Simulation summary

[r2SCAN+rVV10] CoTi2Te5 in P21/m: density = 6.26 g/cc, formation energy ΔEcp relative to the most competing phases = 49 meV/atom, atomization energy per atom = 4.03 eV per atom, D(EF) = 0.25 per eV per atom
[DFT (r2SCAN)] monoclinic Ta4Si in P2/c, monoclinic: theoretical band gap Eg = 0.00 eV
[r2SCAN+rVV10] monoclinic AgSi2Te4 in C2, monoclinic, no spin: density = 5.43 g/cc, atomization energy per atom = 3.23 eV per atom, D(EF) = 0.189 per eV per atom
[r2SCAN+U] orthorhombic Ni2O in Imma, orthorhombic: maximum atomic magnetic moment μ_max = 1.26 Bohr magnetons, magnetic polarization J = 0.74 T, abs((N_↑ − N_↓)/(N_↑ + N_↓)) at EF = 75 %, energy advantage of parallel spin alignment over the best alternative arrangement = 6 meV per magnetic atom
[r2SCAN+rVV10] hexagonal SrCaAu2As2 in P-6m2, hexagonal: G-modulus = 36 GPa, elastic modulus = 93 GPa
[DFT (r2SCAN)] half-Heusler LaPtBi in F-43m: enthalpy of formation = -1.17 eV per atom
[DFT (r2SCAN)] rhombohedral Ni3Hg2S2 in R-3m, rhombohedral: magnetic moment per atom = 0.00 μB per atom
[hybrid DFT (HSE06)] monoclinic Lu6CdSnO12 in C2/c, monoclinic: enthalpy of formation = -3.11 eV per atom
[DFT (r2SCAN)] Y2Ge3N4 in I4/mmm: density = 6.11 g/cc, formation energy ΔEcp relative to the most competing phases = 309 meV/atom, atomization energy per atom = 4.96 eV per atom, D(EF) = 0.15 per eV per atom
[DFT (r2SCAN)] trigonal ScGaO2 in P-3, trigonal: cell volume per atom = 12.9 Å^3/atom
[DFT (r2SCAN)] Mn2CoNi2Si in C2/m: bulk modulus B0 = 157 GPa
[DFT (r2SCAN)] orthorhombic SrLa2NiTe5 in Pnma, orthorhombic: cell volume per atom = 32.5 Å^3/atom
[DFT (r2SCAN)] Ba4TiIr2O12 in P63mc: bulk modulus B0 = 111 GPa
[r2SCAN+U+rVV10] AlWO2Cl4 in C2/m: cell volume per atom = 18.6 Å^3/atom
[DFT (r2SCAN)] (10-13)-oriented hexagonal-diamond Ge surface: work function = 4.54 eV [measured: Ge (Fd-3m): work function 4.5 eV (contact potential)]
[r2SCAN+rVV10] cattierite (CoS2): density = 4.90 g/cc, formation energy ΔEcp relative to the most competing phases = -39 meV/atom, atomization energy per atom = 4.22 eV per atom, D(EF) = 0.32 per eV per atom [measured: density 4.811 g/cm³ (pyrite type, X-ray density)]